Simulation summary

Cl-terminated Si0.5Ge0.5(100)-(2×1) surface with one Cl per dimer atom, etch step (*Si)SiCl3 → *SiCl + SiCl2(g) (SiCl2 leaving; once the site has reacted with 2 HCl), 1.22 nm² surface cell; RPBE//r²SCAN+rVV10 (remark: r2SCAN+rVV10 missed its lab check on barriers; includes the strain of a crowded layer; one random arrangement of the alloy); reaction barrier: 1.31 eV; reverse activation energy from the adsorbed products: 0.95 eV
unimolecular decomposition of the free CH2FBr cation to Br + CH2F⁺; ωB97M-V//ωB97X-D3(BJ) (remark: not checked against measurements); ΔE of dissociation at 0 K: 1.14 eV
amorphous AlF3 (a-AlF3), ligand transfer F* + SiHCl(CH3)2 → Cl* + SiHF(CH3)2, which hands Cl to a top Al atom (originally bonded to 5 F), 1.39 nm² surface cell; RPBE//r²SCAN+rVV10 (remark: not checked against measurements; one site of one small amorphous model); reactant adsorption energy before reaction (negative means binding): -0.21 eV; reaction energy from the separated reactants to the separated products: -0.01 eV; reaction energy before product desorption, relative to the separated reactants: 0.29 eV; energy to desorb the gaseous product: -0.30 eV
wurtzite AlN with Mg on 16.7% of the cation sites and Zr on 16.7% of the cation sites, stress-free, one quasi-random Al32Mg8Zr8N48 cell; r2SCAN meta-GGA (remark: the same calculation in r2SCAN+rVV10 missed its lab check); thickness coupling coefficient kt²: 16.5 %
monoclinic IGZO (InGaZnO4) (#10), gallium–oxygen divacancy (V_Ga–V_O), -1 charge state, Ga and Zn arranged in ordered rows, O site with distances O–Ga 1.88–2.15 Å (×2) and O–Zn 1.97 Å (×2); r2SCAN meta-GGA; mean Bader charge on 2 O atoms at 2.4 Å from the defect centre: -1.25 e; atoms-in-molecules (AIM) charge of one gallium atom 2.7 Å from the defect's center: 1.86 e; atoms-in-molecules (AIM) charge of one oxygen atom 2.7 Å from the defect's center: -1.26 e; mean Bader charge on 2 Zn atoms at 2.7 Å from the defect centre: 1.29 e; atoms-in-molecules (AIM) charge of one oxygen atom 2.8 Å from the defect's center: -1.26 e; mean Bader charge on 2 O atoms at 3.0 Å from the defect centre: -1.29 e
SiH* → H* + Si* on W(110); r²SCAN+rVV10//rev-vdW-DF2 (remark: not checked against measurements); surface reaction energy ΔE, each adsorbate in its own cell: -0.41 eV
non-crystalline SiO2 with 4.1 surface OH groups per square nanometer, methoxo(methyl)bis(methylcyclopentadienyl)hafnium adsorbed on a full inhibitor layer of bis(dimethylamino)dimethylsilane (bound by SiMe2(NMe2)2 + H* → SiC4H12N* + C2H7N; 2.1 per nm²), less one molecule per cell,, surface cell area 1.45 nm², p = 10 Pa; transition-state theory on optB88-vdW//r²SCAN+rVV10 (remark: not checked against measurements; one patch of a glass that a learned potential made; the reference layer relaxed to a lower form; the slab has a lower form; with estimated vibrations); log10 θ_eq of the intact molecule at 250 °C, neglecting reactions: -3.8
otherwise H-covered Si(110), band of the Si-B stretch of BH2 bonded to Si (mixed with the motion of the slab's own bonds; one mode per cell) at the reacting site after the step BH3(g) → BH2* + H* (at two bonded surface atoms (bare Si and bare Si)), 1.3 nm² cell; rev-vdW-DF2 (remark: the product may have lower forms); mean length of the bonds involved in the stretch: 1.969 Å
wurtzite cadmium selenide (#186), silver-for-cadmium substitution (Ag_Cd); DD-RSH-CAM (remark: this charge state isn't settled); r_min(Ag–Se), charge state q = +1: 2.61 Å; Ag displacement from the ideal lattice site, charge state +1: 0.01 Å; r_min(Ag–Se), charge state q = 0: 2.62 Å; Ag displacement from the ideal lattice site, charge state 0: 0.02 Å; r_min(Ag–Se), charge state q = -1: 2.65 Å; Ag displacement from the ideal lattice site, charge state -1: 0.02 Å
θ-aluminium oxide (#12), fluorine-for-oxygen substitution (F_O), q = 0, S = 1/2, 3-fold coordinated O site with a mean Al–O distance of 1.79 Å, approximate Cs symmetry; PBEsol on HSE06 geometries (remark: this charge is never the stable one); total aluminum spin population: 0.59 electrons; total fluorine spin population: 0.10 electrons; total oxygen spin population: 0.31 electrons
clean Mo(110), reaction ZnEt2 → ZnEt* + Et* (ZnEt2 = diethylzinc) at a full inhibitor layer of (dimethylamino)trimethylsilane (bound by SiMe3(NMe2) → SiC5H14N* + ½ H2; 2.0 per nm²), 1.54 nm² supercell; r²SCAN+rVV10 (remark: not checked against measurements; the inhibitors move aside, over an unknown barrier); ΔE, separated reactants → adsorbed products: -1.85 eV
aqueous Si-N acid hydrolysis of Si(NH2)2F-N(SiH3)2 (SiN cluster model) with H3O⁺, with 3 extra explicit water molecules and 1 M etchant, via an associative route; LC-ωPBE-D3(BJ)/SMD//B3LYP-D4 (remark: this method missed its lab check); reactant-complex free energy at 25 °C, referenced to the free reactants: 8.8 kJ/mol; free energy of the Si–O bond-forming transition state TS1 relative to the isolated reactants at 25 °C: 24.8 kJ/mol; free-energy difference at 25 °C (first intermediate, an adduct, minus separated reactants): -6.0 kJ/mol; relative Gibbs energy of TS2 (hydrogen transfer, 25 °C, separated reactants as zero): 2.3 kJ/mol; Gibbs free energy of the second intermediate (adduct) relative to the separated reactants at 25 °C: -2.2 kJ/mol; Int3 adduct free energy vs. free reactants (25 °C): -60.8 kJ/mol